Calculated properties

α-cristobalite SiO2(101) with 2.4 OSiMe3 and 2.4 OH per nm², surface Si atom (bonded to O and 2 C, and to O of the adsorbate; 1.4 Å below the adsorbate-free surface's top heavy atom) beside reacted HCHO (turned into C2H5O (with CH3 from the slab, on Si)), coverage 0.61 per nm² by r2SCAN on r2SCAN+rVV10 geometries (remark: one of several forms of this termination; other products may be lower) -> ground-state QTAIM charge of Si 3.00 e, Si Bader charge (core-hole state, incl. hole charge) 2.59 e
HfO2 [Pca21], F on O's site next to Y on Hf's site, charge -1, spin 1/2, on the O site with 3 Hf at a mean 2.10 Å, about C1 symmetry, nucleus: Hf with 7 O at 2.06 to 2.25 Å, 3.15 Å from the atom with the most spin by r2SCAN on HSE06 geometries (remark: this charge is never the stable one; the electron may be partly the host's own) -> net spin within the atom's Voronoi cell 0.218 electrons